Computed values

Crystal; Case; Theory; Remark; Average energy of the resonant Sc d level in the conduction band (VBM = 0) [eV]; Lowest energy of the scandium d level in the conduction band, referenced to the top of the valence band [eV]; Upper limit of the conduction-band Sc d level above the valence band maximum (VBM) [eV]; Proportion of states occupied in the conduction-band Sc d level [%]; Sc weight (Sc d level in CB) [%]
InGaZnO4 (R3m) with Sc on 6.25% of the Ga sites (7.7×10²⁰ cm⁻³); crystal with Ga and Zn in separate layers, periodic array of neutral dopants, at the undoped r2SCAN lattice, no spin-orbit coupling; LAK on r2SCAN geometries; not checked against measurements; 5.53; 5.32; 5.74; 0.0; 52